First-principles data

RPBE on rescaled rev-vdW-DF2 geometries predicts that Sb in place of one Ti atom 2.8 Å below the Si/Ti-terminated C54-TiSi2(131) surface (axes a < b < c, Sb relaxes off the site) (remark: the same calculation in rev-vdW-DF2 missed its lab check on pure metals; a host atom moved far off its site) has a substitution energy of Sb for Ti (Sb referenced to gas-phase SbH3 minus 3/2 H2, Ti to solid Ti) of 3.42 eV and a segregation energy relative to the equivalent site 4.6 Å below the surface (negative if this site is favored) of -0.05 eV.